r²SCAN predicts that Cu3Sn4 (C2/m, monoclinic) has a density of states within about 0.2 eV of the Fermi level of 0.363 states/eV per atom, a shear modulus (Hill average) of 27.52 GPa, a Young's modulus (Hill average) of 74.16 GPa, a Poisson's ratio (Hill average) of 0.347, a longitudinal speed of sound in a polycrystal of 3.862 km/s and a transverse speed of sound in a polycrystal of 1.869 km/s.